DFT results

tetragonal O6Sr2TiZr (#123) was studied in WC (remark: doubtful: it includes the strain energy of another functional's geometry), where its heat of formation equals -3.3 eV/atom.